DFT results

MgHfN2 (I41/amd) by GGA-PBEsol => energy of formation -1.64 eV/atom
VZn2Al (P4/mmm) by GGA-PBEsol => bulk modulus 134 GPa
RbK2ReO4 (I-4) by HISS => theoretical band gap 4.15 eV
Hf4ZnN2S (P-6m2) by GGA-PBEsol => energy of formation -1.37 eV/atom
BeZnSe2 (P3m1), -3% uniaxial strain along [0001] by HSE => theoretical band gap 3.59 eV
Ba2HFBr2 (P-4m2) by vdW-DF2 => bulk modulus 35 GPa
YBiO2S (P3m1) by PET-OMAD-S (machine-learned potential) => lowest optical phonon at the zone centre (negative if imaginary) 95.15 cm⁻¹, mean lattice thermal conductivity at 300 K 4.523 W/(m K), lattice thermal conductivity across the c axis at 300 K 4.921 W/(m K), lattice thermal conductivity along the c axis at 300 K 3.727 W/(m K), mean lattice thermal conductivity at 300 K with a single isotope of each element 4.528 W/(m K)
B4P2NSb (P-4m2) by GGA-PBEsol => lowest optical phonon at the zone centre (negative if imaginary) -200.0 cm⁻¹